First-principles data

Within HSE06, PbMg2Se2Te in No. 71 (+1.5% uniaxial strain along [001]) is found to have a longest Mg–neighbour distance in the first coordination sphere of 3.052 Å and a ⟨ε⊥⟩ of -0.367 %.
Within r2SCAN, MgHg2Hf3Ti3Ag3 in No. 35 is found to have a longest Mg–neighbour distance in the first coordination sphere of 3.123 Å.
Within HSE06, α-magnesium sesquicarbide (-2% biaxial strain in the (001) plane) is found to have a longest Mg–neighbour distance in the first coordination sphere of 2.397 Å and a strain perpendicular to the (001) plane of 1.807 %.
Within r2SCAN, Mg3MoN3 in No. 63 is found to have a longest Mg–neighbour distance in the first coordination sphere of 2.260 Å.
Within HSE06, MgV5O12 in No. 5 (+2% uniaxial strain along [100]) is found to have a longest Mg–neighbour distance in the first coordination sphere of 2.154 Å and a ⟨ε⊥⟩ of -0.645 %.
Mg2TiSiN4 in No. 31 (+1% biaxial strain in the (001) plane) was studied in HSE06, where its longest Mg–neighbour distance in the first coordination sphere equals 2.130 Å and its strain perpendicular to the (001) plane equals -1.042 %.
Within HSE06, Mg2PN3 in No. 36 (-0.75% uniaxial strain along [001]) is found to have a longest Mg–neighbour distance in the first coordination sphere of 2.138 Å and a ⟨ε⊥⟩ of 0.197 %.
MgHgZn2TeSe3 in No. 8 (-1.5% biaxial strain in the (001) plane) was studied in HSE06, where its longest Mg–neighbour distance in the first coordination sphere equals 2.752 Å and its strain perpendicular to the (001) plane equals 1.799 %.